With HSE, we obtain for a regular arsenic-arsenic bond near the interface of Al2O3 with the arsenic-terminated (001) face of In0.5Ga0.5As (1.2 Å into the In0.5Ga0.5As from interface 1, the upper As-terminated (001) face of In0.5Ga0.5As against Al2O3, total charge 0, reaction: among the atoms of As-As + HCl, a step that breaks As-As and As-H and forms As-As and As-H) (remark: one path at one site in one model; a more direct path may be much lower; not checked against measurements) a saddle-point energy relative to the neutral site and HCl at infinite separation of 1.06 eV.